{"formula": "oxygen vacancy in low-density amorphous InGaZnO₄ (5.24 g/cm³)", "case": "Δμ = 0 relative to ½O₂, EF = CBM, sample 5 with 168 atoms", "xc": "DD-PBE0", "remark": "a learned potential made the glass; not checked against measurements; corrected for the glass's own relaxation", "min. E_f over sites (charge state +2) [eV]": 3.12}
{"formula": "amorphous SiO2 with 4.1 OH per nm²", "case": "reaction O-H* + MoCl5 → O-MoCl4* + HCl at a full inhibitor layer of acetic acid (bound by AcOH + OH* → C2H3O2* + H2O; 3.4 per nm²), 1.45 nm² cell", "xc": "r2SCAN+rVV10", "remark": "one patch of a glass that a learned potential made; the slab has a lower form", "Bader charge of the reacting O atom at the transition state [e]": -1.39, "Bader charge of the reacting H atom at the transition state [e]": 0.51, "Bader charge of the reacting Mo atom at the transition state [e]": 2.17, "Bader charge of the reacting Cl atom at the transition state [e]": -0.48}
{"formula": "initially clean NiAl(110) after adsorption of 4.3 Cl atoms per nm²", "case": "reaction 1/2 Cl2(g) → Cl(surface), 0.92 nm^2 surface supercell", "xc": "rev-vdW-DF2//r2SCAN+rVV10", "remark": "r2SCAN+rVV10 missed its lab check", "mean ΔE_rxn from zero up to this coverage [eV]": -1.92, "mean reaction energy between 1.1 nm⁻² and this coverage [eV]": -1.94}
{"formula": "rutile-type TiO₂ with 1 substitutional Al on the Ti sublattice and 1 interstitial H per 8-formula-unit cell", "case": "(110) film, +2% biaxial misfit strain, most stable of the configurations tested, P1 phase, ideal rutile frame with a ≤ b", "xc": "GGA-PBEsol", "remark": "the same calculation in PBEsol on the r2SCAN+rVV10 structure missed its lab check", "ε∞ along a": 6.24, "high-frequency dielectric constant along b": 6.29, "ε∞ along c": 7.23}
{"formula": "clean (0001) surface of ruthenium", "case": "surface Ru atom (bonded to 9 Ru, and to O of the adsorbate; 0.1 Å above the adsorbate-free surface's top heavy atom) beside intact adsorbed SiMe3(OMe), at a coverage of 0.99/nm²", "xc": "r2SCAN ΔSCF on r2SCAN+rVV10 geometries", "remark": "its lab check passed, but had no case like this", "ruthenium 3d5/2 electron binding energy below the Fermi level after calibration against a single experimental peak [eV]": 279.76, "EB(Ru 3d5/2) − EB(substrate Ru 3d5/2) [eV]": -0.23, "initial-state contribution to the Ru 3d5/2 core-level shift relative to the substrate peak [eV]": -0.17, "Ru 3d5/2 core-level shift from the substrate line (final-state part only) [eV]": -0.06}
{"formula": "gas-phase dissociative electron attachment e⁻ + GeCl3(NMe2) → GeCl3 + NMe2⁻", "xc": "r2SCAN-D4//ωB97X-D3(BJ)", "remark": "not checked against measurements", "0 K thermochemical limit for the reaction [eV]": 2.35}
{"formula": "abstraction reaction HfCl₄ + H → HfCl₃ + HCl in the gas phase", "xc": "transition-state theory with Eckart tunneling on r2SCAN-D4//ωB97X-D3(BJ)", "remark": "not checked against measurements; strong spin-orbit coupling is left out", "log10 k_HPL at 100 °C (k in cm³/molecule/s)": -18.9, "log10 k_HPL at 200 °C (k in cm³/molecule/s)": -16.9, "log10 k_HPL at 300 °C (k in cm³/molecule/s)": -15.6, "log10 k_HPL at 400 °C (k in cm³/molecule/s)": -14.7}
{"formula": "amorphous In-Zn oxide (In:Zn = 1:3)", "case": "hydroxyl's O at an O vacancy holding two H (charge +2)", "xc": "HSE06 ΔSCF on r2SCAN geometries", "remark": "a learned potential made the glass; without the cell's charged background, about 0.2 eV higher per unit of positive charge", "average O 1s binding energy shift of 4 sites with respect to the O average in the defect-free film [eV]": 1.51, "O 1s binding energy minus its mean over O atoms in the defect-free film, lowest of 4 sites [eV]": 1.34, "O 1s core-level binding energy shift relative to the O average in the defect-free film (maximum over 4 sites) [eV]": 1.60}
{"formula": "TiSi2", "sg": "Fddd", "case": "interstitial Au", "xc": "PBEsol on r2SCAN geometries", "remark": "not checked against measurements", "solution energy of Au relative to bulk Au [eV]": 3.41}
{"formula": "cluster of 4 Cu atoms on the 2×1-reconstructed Si(100) surface with one Cl adsorbed on each dimer atom", "xc": "r2SCAN+rVV10", "remark": "this method missed its lab check; reactions weren't searched for, so a lower one may exist", "energy of the configuration with broken surface bonds relative to the lowest-energy intact one [eV]": -2.30}
{"formula": "amorphous oxide with a metal composition of In:Ga:Zn = 1:3:6", "case": "O atom (bonded to 2 Ga and 2 Zn; 2.97 Å from the defect) at an O vacancy holding one H (charge +1; as H on metal; the missing O was bonded to 2 Ga and 1 Zn; nearest metals Ga at 1.8 Å, Zn at 2.3 Å, Ga at 2.3 Å, Zn at 3.1 Å and Ga at 3.1 Å)", "xc": "LAK on r2SCAN geometries", "remark": "such values missed their lab check; a learned potential made the glass", "NQCC C_Q for ¹⁷O [MHz]": -3.03}
{"formula": "AlN(101̄0) surface with each top-layer Al capped by one NH₂ and each top-layer N by one H", "case": "band of the antisymmetric N-H stretch of weakly hydrogen-bonded NH2 bonded to Al (one mode per cell) at the reacting site after the step N-H* + Hf(NMe2)4 → N-Hf(NMe2)3* + HNMe2, supercell cross-section 0.9 nm²", "xc": "r2SCAN+rVV10", "remark": "noisy force constants; the product may have lower forms; rough for a hydrogen-bonded group", "anharmonic wavenumber ν̃_anh (Morse approximation) [cm-1]": 3401}